Calculated properties

| Formula | Symmetry | Theory | Result |
|---|---|---|---|
| Na2CdSnSe3S | P1 | r²SCAN | mean distance from Se to its 4 nearest neighbours 2.747 Å |
| Be4SeS3 | #38 | HSE | mean distance from Se to its 4 nearest neighbours 2.199 Å |
| SnSc2Se2S2 | #8 | r²SCAN | mean distance from Se to its 4 nearest neighbours 2.797 Å; mean distance from S to its 4 nearest neighbours 2.676 Å |
| Sn2Sb2Te2Se3 | #8 | r²SCAN | mean distance from Se to its 4 nearest neighbours 2.959 Å; mean distance from Te to its 4 nearest neighbours 3.060 Å |
| Sc4Te5Se | #5 | HSE | mean distance from Se to its 4 nearest neighbours 2.751 Å; mean distance from Te to its 4 nearest neighbours 2.913 Å |
| In2Zn2Ag2Te3Se3 | #1 | r²SCAN | mean distance from Se to its 4 nearest neighbours 2.613 Å |
| Cu4Ge2SeSTe4 | Cm | r²SCAN | mean distance from Se to its 4 nearest neighbours 2.466 Å; mean distance from S to its 4 nearest neighbours 2.352 Å |
| Zn2Ag4Si2Se3S5 | #1 | GGA-PBEsol | mean distance from Se to its 4 nearest neighbours 2.496 Å |
| GaInCuAuTe3Se | #1 | GGA-PBEsol | mean distance from Se to its 4 nearest neighbours 2.529 Å |
| Hg4Mg2Se3S3 | #1 | HSE | mean distance from Se to its 4 nearest neighbours 2.645 Å |
| Zn2HgCdTeSe3 | #8 | HSE | mean distance from Se to its 4 nearest neighbours 2.589 Å; mean distance from Te to its 4 nearest neighbours 2.705 Å |
| Na2Li2Zn2Se3S | Cm | GGA-PBEsol | mean distance from Se to its 4 nearest neighbours 2.477 Å; mean distance from S to its 4 nearest neighbours 2.462 Å |